Calculated properties

[transition-state theory on optB88-vdW//r2SCAN+rVV10 (no better than guessing on published processes)] bare Mo(110) surface relative to amorphous SiO2 with 4.1 OH nm⁻², initial uptake of bis(ethylbenzene)molybdenum after the inhibitor ethanol (100 Pa; a full layer wherever it stays), precursor at 10 Pa (remark: r2SCAN+rVV10 missed its lab check on sticking probabilities; first steps on ideal surfaces, not a film's selectivity; one patch of a glass that a learned potential made; the limits are for a further step that takes 1 s or no time; the slab has a lower form; this approach missed its lab check on selectivity; uptake on Mo(110) is rough; uptake on SiO2 is rough): lower limit of log10 of the uptake rate on Mo(110) over that on SiO2 (150 °C) = -11.7, lower limit of log10 of the uptake rate on Mo(110) over that on SiO2 (250 °C) = -8.6, lower limit of log10 of the uptake rate on Mo(110) over that on SiO2 (350 °C) = -7.3, upper limit of log10 of the uptake rate on Mo(110) over that on SiO2 (150 °C) = -8.5, upper limit of log10 of the uptake rate on Mo(110) over that on SiO2 (250 °C) = -4.3, upper limit of log10 of the uptake rate on Mo(110) over that on SiO2 (350 °C) = -1.4